Calculated properties

When trigonal CrMo2O8 (P-3m1) is calculated with r2SCAN+rVV10, the density of states N(E) averaged over approximately EF ± 0.4 eV is 0.298 states/eV per atom, the spin polarization near EF is 99.65 % and the maximum local spin moment is 2.021 μB.
When BaAg2O2 (I41/amd) is calculated with MACE-MPA-0 (machine-learned potential), the mean atomic volume is 19.7 Å^3/atom.
When orthorhombic SiSe2 (Ibam) (uniaxially strained by +0.75% along [100]) is calculated with N12, the hole eff. mass (directional harmonic avg.) is 1.623 mₑ.
When trigonal Hf2TiW3C2 (P3m1) ((0001) in-plane biaxial strain of +0.75%) is calculated with DFT (PBEsol), the mean atomic volume is 14.8 Å^3/atom.
When TiCu4Cd (F-43m) is calculated with hybrid DFT (HSE06) (remark: without LO-TO splitting), the top zone-centre optical mode is 328 1/cm.
When SrCu3O4 (Cmmm) is calculated with r2SCAN+rVV10, the ΔHf is -1.36 eV atom⁻¹.
When Ca3Au2Zn2Sb4 (P-3m1) (-1.2% biaxial strain in the (0001) plane) is calculated with DFT (PBEsol), the density of states N(E) averaged over approximately EF ± 0.4 eV is 0.153 states/eV per atom, the strain energy per atom is 3.432 meV atom⁻¹ and the average in-plane stress (tensile positive) is -1.805 GPa.
We ran vdW-DF on rhombohedral YAl3O6 (R-3) (remark: doubtful: it includes the strain energy of another functional's geometry) and found that its ΔHf is -3.17 eV atom⁻¹.
We ran optB86b-vdW on triclinic C8H6N2O2S4 (P-1) (under 1.5 GPa) and found that its electron effective mass m* is 0.82 mₑ.
When hexagonal Pt2Si (applied [1-100]–[11-20] shear of +1.5%) is calculated with DFT (PBEsol), the density of states N(E) averaged over approximately EF ± 0.2 eV is 0.203 states/eV per atom, the strain energy per atom is 0.246 meV atom⁻¹ and the σ_shear is 0.349 GPa.
We ran DFT (PBEsol) on rhombohedral MnSe (R-3m) and found that its hole eff. mass (directional harmonic avg.) is 0.178 mₑ and its maximum local spin moment is 4.081 μB.
We ran r2SCAN+rVV10 on trigonal KInBiH (P3m1) and found that its hole eff. mass (directional harmonic avg.) is 0.085 mₑ, its modulus of rigidity (Hill average) is 14.57 GPa, its VRH Young's modulus is 35.82 GPa, its C11 is 61.19 GPa and its C12 is 19.83 GPa.
We ran DFT (r2SCAN) on 9R-BaRuO3 (R-3m) (-2% biaxial strain in the (0001) plane) and found that its ε⊥ (normal to the (0001) plane) is 1.182 %.
We ran DFT (r2SCAN) on monoclinic Pb2Sn2HgS5 (Cm) (Cm ordering, 38% unlike pairs) and found that its energy difference ΔE with respect to the Cm arrangement having 14% dissimilar-atom pairs is 0.568 meV atom⁻¹.
We ran OFR2 on orthorhombic VRuCrPt (Pmmm) (remark: doubtful: it includes the strain energy of another functional's geometry) and found that its ΔHf is -0.22 eV atom⁻¹.
When trigonal CaScMn2Ge2 (P-3m1) (parallel (FM) spin order) is calculated with DFT (PBEsol), the a-axis lattice constant is 4.314 angstrom, the lattice parameter c is 6.837 angstrom, the mass density is 5.125 g cm⁻³ and the mean nearest-neighbor separation is 2.659 angstrom.
When orthorhombic WAu5 (Cmmm) is calculated with hybrid DFT (HSE06), the density of states N(E) averaged over approximately EF ± 0.2 eV is 0.454 states/eV per atom.
When trigonal Ti2VS2Se4 (P3m1) is calculated with DFT-LDA (remark: doubtful: it includes the strain energy of another functional's geometry), the ΔHf is -0.96 eV atom⁻¹.
When MnFeSi2 (P4/mmm) is calculated with DFT (PBEsol), the mean atomic volume is 10.4 Å^3/atom.
When cubic Ti3GaC (Pm-3m) ((001) in-plane biaxial strain of -1.5%) is calculated with HSEsol+SOC, the density of states N(E) averaged over approximately EF ± 0.2 eV is 0.425 states/eV per atom, the strain energy per atom is 8.698 meV atom⁻¹ and the average in-plane stress (tensile positive) is -6.965 GPa.
When rhombohedral CdZn6Se7 (R3m) ((0001) in-plane biaxial strain of -0.75%) is calculated with DFT (PBEsol), the hole eff. mass (directional harmonic avg.) is 0.341 mₑ, the strain energy per atom is 0.986 meV atom⁻¹ and the average in-plane stress (tensile positive) is -0.919 GPa.
We ran DFT-LDA on Ge3As2Sb (C2/m) (+3% biaxial strain in the (001) plane) and found that its calculated Eg (direct) is 0.276 eV.
We ran DFT (r2SCAN) on tetragonal ordered In0.5Ga0.5Bi (I-42d) ((001) in-plane biaxial strain of +2.4%) and found that its density of states N(E) averaged over approximately EF ± 0.2 eV is 0.057 states/eV per atom, its strain energy per atom is 6.396 meV atom⁻¹ and its average in-plane stress (tensile positive) is 1.199 GPa.
When tetragonal Ti2FeCo (P4/mmm) is calculated with SevenNet-l3i5 (machine-learned potential), the C44 is 35.28 GPa, the ν (Hill average) is 0.390, the polycrystalline longitudinal sound velocity is 5.973 km s⁻¹, the polycrystalline shear wave velocity is 2.533 km s⁻¹ and the elastic Debye temperature θD is 362.8 K.